First-principles data

PBE0-D3(BJ)//ωB97X-D3(BJ) gives the gas-phase dissociative ionization e⁻ + GaMeCl2 → GaMeCl⁺ + Cl + 2 e⁻ (remark: not checked against measurements) a thermochemical threshold energy at 0 K of 11.32 eV.